Simulation summary

[r2SCAN+rVV10//rev-vdW-DF2] the reaction Ir(acac)3* → Ir(CH3C(O)CC(CH3)O)(acac)2* + H* on Ir(111) precovered with 23.6 B per nm², 1.61 nm² cell, acac: acetylacetonate (remark: the same calculation in rev-vdW-DF2 missed its lab check on clean surfaces' barriers; the search may have missed a lower arrangement of the layer): activation energy (Ea) relative to the adsorbed reactant state = 1.64 eV, TS energy vs. gas-phase reactant = -0.28 eV
[RPBE//rev-vdW-DF2] reaction Al(Me-amd)(CH3)2* → Al(Me-amd)(CH3)* + CH3* on Ru(10-11), Me-amd: N,N'-dimethylacetamidinate (remark: the saddle is mainly another motion than the bond's breaking): activation energy (Ea) relative to the adsorbed reactant state = 0.11 eV, TS energy vs. gas-phase reactant = -0.32 eV
[rev-vdW-DF2] the reaction BF* → B* + F* on Mo(321) (remark: this method missed its lab check): activation energy (Ea) relative to the adsorbed reactant state = 0.63 eV
[optB88-vdW//rev-vdW-DF2] reaction RhCp(CO)2* → Rh(cyclo[CCHCHCHCH])(CO)2* + H* on Rh(111) precovered with 10.2 O per nm², 1.57 nm² cell (remark: the same calculation in rev-vdW-DF2 missed its lab check on clean surfaces' barriers): activation energy (Ea) relative to the adsorbed reactant state = 1.81 eV, TS energy vs. gas-phase reactant = -0.52 eV, difference in gas-referenced transition-state energy between the covered and clean surfaces (covered − clean) = 1.91 eV